Simulation summary

Pb3Se4 in Pbam; r²SCAN; calculated band gap 0.00 eV